Relaxed structures from a DFT study of the aqueous cleavage of the Si-N bond of Si(NH2)2(OH)-N(SiH3)2 (a cluster model of silicon nitride) by two HF; 3 further explicit waters, its parts already together

They can include metastable forms and fragments. Learned potentials proposed many of the starting structures.

The reactants' complex (2 F, 19 H, 3 N, 4 O and 3 Si atoms, singlet), relaxed in B3LYP-D4 in a continuum of water:
31
pbc="F F F"
N -0.487 0.797 -0.48
Si 0.37 -0.691 -1.093
N 0.847 -0.227 -2.645
O 1.458 -1.049 0.053
N -0.716 -2.009 -1.172
Si -1.785 -2.133 -2.556
Si -0.739 -3.174 0.14
F 0.593 0.393 3.438
F -1.256 0.871 2.159
O 2.494 0.831 1.615
O -0.761 3.524 1.955
O 1.286 2.91 0.154
H -0.86 0.691 0.492
H -1.272 1.075 -1.081
H 1.191 0.713 -2.838
H 1.245 -0.902 -3.295
H 1.922 -0.354 0.599
H -1.07 -2.616 -3.762
H -2.867 -3.089 -2.227
H -2.375 -0.806 -2.855
H 0.504 -3.981 0.178
H -1.886 -4.083 -0.083
H -0.903 -2.489 1.444
H 1.9 0.704 2.393
H -0.284 0.6 2.848
H 1.837 2.298 0.687
H 3.401 0.745 1.946
H -1.516 3.986 1.562
H -1.051 2.586 2.047
H 0.161 1.623 -0.416
H 0.62 3.257 0.792

The products' complex (2 F, 19 H, 3 N, 4 O and 3 Si atoms, singlet), relaxed in B3LYP-D4 in a continuum of water:
31
pbc="F F F"
N 1.345 -1.865 -0.049
Si 1.314 -0.04 -0.738
N 1.269 1.705 -1.612
O 0.286 0.483 0.549
N -2.645 0.413 0
Si -2.88 -1.298 -0.208
Si -2.755 1.657 -1.21
F 2.329 -0.561 -2.023
F -0.043 -0.489 -1.685
O 3.035 -0.548 2.763
O 0.216 -0.594 3.013
O 2.7 0.416 0.204
H 1.873 -2.498 -0.655
H 1.774 -1.914 0.88
H -2.817 0.743 0.954
H 0.683 1.704 -2.452
H -0.662 0.448 0.318
H -4.144 -1.741 0.437
H -1.777 -2.076 0.409
H -2.944 -1.587 -1.658
H -4.017 2.433 -1.085
H -2.708 1.01 -2.54
H -1.629 2.616 -1.083
H 3.53 0.271 -0.27
H 0.894 2.427 -0.991
H 2.092 -0.616 3.025
H 2.976 -0.175 1.85
H 0.229 -0.171 2.111
H -0.127 0.09 3.607
H 2.201 2.013 -1.9
H 0.402 -2.255 0.04

An intermediate (2 F, 19 H, 3 N, 4 O and 3 Si atoms, singlet), relaxed in B3LYP-D4 in a continuum of water:
31
pbc="F F F"
N 0.484 -0.261 2.723
Si 0.641 -0.239 0.775
N 1.002 -0.148 -1.14
O -0.699 0.854 0.608
N -0.445 -1.685 0.594
Si -2.159 -1.495 0.707
Si 0.272 -3.245 0.398
F 1.719 1.112 0.97
F 2.013 -1.251 0.938
O 1.848 3.428 -0.56
O -1.799 1.686 -1.725
O 0.472 2.661 -2.881
H -0.484 -0.148 3.036
H 0.818 -1.147 3.113
H -1.435 1.326 -0.875
H 1.306 0.781 -1.445
H 1.808 2.628 -0.002
H -2.779 -0.79 -0.445
H -2.782 -2.847 0.75
H -2.59 -0.803 1.952
H 0.972 -3.752 1.61
H 1.235 -3.299 -0.734
H -0.797 -4.233 0.088
H -0.55 1.727 0.999
H 1.731 -0.807 -1.426
H 1.37 3.177 -1.382
H -0.39 2.316 -2.537
H -2.218 0.928 -2.159
H 0.239 3.421 -3.435
H 0.167 -0.376 -1.686
H 1.029 0.483 3.17

An intermediate (2 F, 19 H, 3 N, 4 O and 3 Si atoms, singlet), relaxed in B3LYP-D4 in a continuum of water:
31
pbc="F F F"
N -0.923 -0.103 -0.768
Si 0.998 0.111 -0.25
N 0.754 -1.149 0.921
O 0.588 1.733 -0.049
N 1.51 -0.305 -1.883
Si 1.906 -1.96 -2.214
Si 1.665 0.962 -3.056
F 2.572 0.396 0.364
F -2.432 -1.158 3.451
O -0.367 0.013 3.217
O -3.172 0.31 1.239
O -1.305 2.248 1.961
H -1.169 0.562 -1.506
H -1.61 0.044 -0.012
H 0.029 -1.851 0.783
H 1.589 -1.584 1.311
H 1.335 2.28 0.237
H 2.332 -2.089 -3.628
H 0.733 -2.847 -1.987
H 3.002 -2.454 -1.339
H 0.357 1.623 -3.313
H 2.163 0.392 -4.33
H 2.608 2.02 -2.607
H -4.116 0.383 1.036
H -1.506 -0.657 3.375
H -0.649 0.907 2.882
H 0.082 -0.405 2.425
H -3.106 -0.284 2.015
H -1.112 -1.033 -1.153
H -0.676 2.177 1.21
H -2.08 1.717 1.67

An intermediate (2 F, 19 H, 3 N, 4 O and 3 Si atoms, singlet), relaxed in B3LYP-D4 in a continuum of water:
31
pbc="F F F"
N 1.153 -0.096 1.153
Si 0.68 -0.784 -0.589
N 0.524 -1.423 -2.439
O 0.103 0.648 -1.119
N -0.445 -1.966 0.024
Si -2.153 -1.632 -0.099
Si 0.136 -3.471 0.684
F -0.041 2.809 0.238
F 2.235 -1.306 -0.69
O -1.131 4.922 -0.886
O 2.505 2.56 0.882
O -1.027 1.562 2.336
H 1.837 0.678 1.096
H 0.34 0.289 1.663
H 1.576 2.769 0.609
H 0.769 -2.414 -2.536
H -2.032 4.662 -1.126
H -2.9 -2.854 0.275
H -2.563 -0.52 0.794
H -2.508 -1.25 -1.49
H 1.298 -3.209 1.572
H 0.585 -4.402 -0.384
H -0.945 -4.116 1.462
H -0.746 2.115 1.563
H -0.425 -1.316 -2.81
H 0.047 1.475 -0.553
H -0.738 4.114 -0.466
H 3.037 2.692 0.084
H -1.88 1.185 2.074
H 1.141 -0.907 -3.075
H 1.57 -0.815 1.751

An intermediate (2 F, 19 H, 3 N, 4 O and 3 Si atoms, singlet), relaxed in B3LYP-D4 in a continuum of water:
31
pbc="F F F"
N -0.864 -1.591 -0.407
Si 0.3 -0.02 -0.641
N 1.478 1.522 -0.915
O 1.718 -1.049 -0.451
N -1.175 1.037 -0.909
Si -1.734 1.318 -2.515
Si -1.971 1.695 0.473
F 1.732 1.822 2.272
F 0.354 -0.344 -2.336
O 1.932 -2.984 1.377
O 0.294 0.308 1.08
O -0.09 -1.806 2.753
H -1.643 -1.418 0.234
H -0.366 -2.414 -0.057
H 1.911 -2.256 0.692
H 2.411 1.375 -0.52
H 2.022 -1.412 -1.294
H -0.715 1.952 -3.396
H -2.227 0.097 -3.211
H -2.886 2.261 -2.474
H -2.455 0.665 1.433
H -1.171 2.692 1.234
H -3.189 2.421 0.012
H 0.674 -2.324 2.389
H 1.106 2.384 -0.507
H 0.134 -0.448 1.698
H 2.809 -2.928 1.786
H 0.159 -1.587 3.663
H 1.125 1.182 1.753
H 1.607 1.706 -1.913
H -1.28 -1.858 -1.303

An intermediate (2 F, 19 H, 3 N, 4 O and 3 Si atoms, singlet), relaxed in B3LYP-D4 in a continuum of water:
31
pbc="F F F"
N -1.498 -0.182 0.269
Si 0.063 0.962 -0.162
N -0.843 2.368 0.831
O 0.908 0.477 1.224
N 0.813 -0.595 -1.213
Si 2.609 -0.463 -1.365
Si 0.018 -0.928 -2.795
F -0.523 -1.306 2.611
F -0.86 1.383 -1.549
O -1.568 1 3.415
O 1.358 1.972 -0.659
O 0.548 -2.785 0.695
H -2.353 0.371 0.374
H -1.718 -0.87 -0.455
H -2.504 0.865 3.62
H -1.628 2.798 0.333
H 0.474 -0.181 1.808
H 2.914 0.421 -2.507
H 3.067 -1.834 -1.704
H 3.262 -0.044 -0.117
H -1.421 -1.169 -2.567
H 0.636 -2.163 -3.336
H 0.274 0.188 -3.721
H -0.07 -3.49 0.455
H -1.192 2.026 1.744
H 1.19 2.432 -1.492
H -1.216 0.097 3.205
H 0.664 -1.432 -0.602
H 0.133 -2.328 1.473
H -0.178 3.119 1.036
H -1.36 -0.707 1.152

An intermediate (2 F, 19 H, 3 N, 4 O and 3 Si atoms, singlet), relaxed in B3LYP-D4 in a continuum of water:
31
pbc="F F F"
N -2.403 0.911 1.577
Si -1.088 -0.265 0.731
N 0.287 1.059 1.1
O -1.383 0.407 -0.798
N 0.278 -1.494 0.074
Si -0.274 -2.61 -1.216
Si 1.205 -2.343 1.358
F -2.277 -1.447 0.505
F -0.801 -0.871 2.311
O 2.058 0.186 -0.859
O -0.503 3.023 -1.159
O 1.874 2.342 -2.24
H -3.336 0.491 1.512
H -2.227 1.072 2.574
H 1.043 -0.843 -0.399
H 0.621 1.037 2.067
H -1.098 1.334 -0.951
H 0.934 -3 -1.981
H -0.843 -3.818 -0.577
H -1.245 -1.978 -2.122
H 2.246 -3.13 0.648
H 1.873 -1.353 2.224
H 0.351 -3.283 2.108
H 1.809 2.095 -3.174
H -0.02 2.018 0.907
H 1.989 1.459 -1.728
H 2.965 -0.101 -0.683
H 0.36 2.846 -1.623
H -1.034 3.537 -1.785
H 1.109 0.889 0.47
H -2.472 1.829 1.128

An intermediate (2 F, 19 H, 3 N, 4 O and 3 Si atoms, singlet), relaxed in B3LYP-D4 in a continuum of water:
31
pbc="F F F"
N -0.542 0.003 -1.226
Si 0.692 0.438 0.006
N -0.251 2.029 0.593
O -0.079 -0.57 1.191
N 1.945 -1.122 -0.529
Si 3.675 -0.823 -0.114
Si 1.314 -2.713 0.036
F 1.52 1.382 -1.145
F 1.922 0.832 1.151
O -2.59 1.729 -1.726
O -3.332 1.71 0.869
O -2.778 -0.986 1.406
H -1.8 -0.882 1.329
H -0.163 -0.078 -2.17
H 1.89 -1.131 -1.557
H 0.208 2.464 1.398
H 0.315 -0.508 2.071
H 3.866 -1.095 1.323
H 4.092 0.532 -0.509
H 4.465 -1.811 -0.892
H 2.148 -3.743 -0.635
H -0.084 -2.896 -0.386
H 1.519 -2.827 1.491
H -3.109 -0.074 1.263
H -1.226 1.849 0.864
H -3.171 1.269 -2.35
H -3.214 1.778 -0.114
H -4.083 2.279 1.092
H -1.82 1.086 -1.554
H -0.281 2.738 -0.145
H -1.05 -0.859 -1.031
